Calculations on zinc-blende Sn<sub>0.5</sub>Ge<sub>0.5</sub> with LDA (remark: doubtful) yield a N(E) within ~0.2 eV of E<sub>F</sub> of 0.020 states/eV per atom.
With PBE, we obtain for Mo₃TlN (Pm-3m, no. 221) (fixed Ti₃TlN cell) a N(E) within ~0.2 eV of E<sub>F</sub> of 0.631 states/eV per atom, a VRH shear modulus G of 114.6 GPa, a Young's modulus (Voigt–Reuss–Hill average) of 292.8 GPa, an elastic stiffness coefficient c<sub>11</sub> of 425.8 GPa, an elastic stiffness coefficient c<sub>12</sub> of 116.2 GPa and an elastic stiffness coefficient c<sub>44</sub> of 93.56 GPa.
With rev-vdW-DF2, we obtain for 1T-chromium diselenide (under biaxial strain of +1.5% in the (0001) plane) a N(E) within ~0.2 eV of E<sub>F</sub> of 0.586 states/eV per atom, an average Fermi velocity of 3.790 10⁵ m/s, a spin polarization P close to the Fermi level of 68.55 %, a maximum local spin moment of 2.516 Bohr magnetons, a strain energy of 3.410 meV atom⁻¹ and an avg. in-plane stress (+ = tension) of 1.776 GPa.
Calculations on CuPt-ordered Ga2AsSb (R3m) (-2.25% biaxial strain in the (0001) plane, other dimensions held) with r2SCAN+D3(BJ) yield a N(E) within ~0.2 eV of E<sub>F</sub> of 0.008 states/eV per atom.
Calculations on VTiCN (R3m) with RPBE yield a N(E) within ~0.2 eV of E<sub>F</sub> of 0.411 states/eV per atom and an average Fermi velocity of 4.380 10⁵ m/s.
Calculations on CFe<sub>8</sub>N (Fm-3m) with PBE yield a N(E) within ~0.2 eV of E<sub>F</sub> of 1.236 states/eV per atom, a spin polarization P close to the Fermi level of -30.79 % and a maximum local spin moment of 3.027 Bohr magnetons.
Calculations on Ti3Se2Te4 (P3m1) (+3% uniaxial strain along [11-20]) with vdW-DF yield a N(E) within ~0.2 eV of E<sub>F</sub> of 0.397 states/eV per atom.
Calculations on RuPtNi₂Si₄ (Pm) (+3% uniaxial strain parallel to [100]) with LDA yield a N(E) within ~0.2 eV of E<sub>F</sub> of 0.296 states/eV per atom.
With PBEsol, we obtain for CuSn (R-3m) a N(E) within ~0.2 eV of E<sub>F</sub> of 0.353 states/eV per atom.
Calculations on HfLiZr<sub>2</sub> (Pmm2) (at p = 6 GPa) with TPSS yield a N(E) within ~0.2 eV of E<sub>F</sub> of 1.101 states/eV per atom.
With PBEsol, we obtain for LiLu<sub>2</sub>Pt (Fm-3m) (cell parameters taken from LiSc<sub>2</sub>Pt) a N(E) within ~0.2 eV of E<sub>F</sub> of 0.610 states/eV per atom and an average Fermi velocity of 3.185 10⁵ m/s.
With vdW-DF, we obtain for TaNbN2 (Pmma) (-1% uniaxial strain along [010]) a N(E) within ~0.2 eV of E<sub>F</sub> of 0.178 states/eV per atom.